First-principles data

Q: What does DFT (LDA) give for tetragonal PbSn4SeTe4 [I4/mmm] (under biaxial strain of +1% in the (001) plane)?
A: The volume per atom is 30.4 Å³/atom.

Task: estimate the DFT-PBE result for orthorhombic WMoN2 [Imm2].
Answer: volume per atom 10.3 Å³/atom

Task: estimate the PET-MAD-S 1.6 (machine-learned potential) result for trigonal Hg4SSe3 [P3m1].
Answer: volume per atom 28.9 Å³/atom

Task: estimate the EAM (force field) result for tetragonal Fe3PtNi4 [P4/mmm] (+0.5% uniaxial strain parallel to [001]).
Answer: volume per atom 11.3 Å³/atom